First-principles data

Calculations on monoclinic ordered MgLaAgSi1.5Ge0.5 in No. 5 with r²SCAN yield an enthalpy of formation of -0.52 eV atom⁻¹.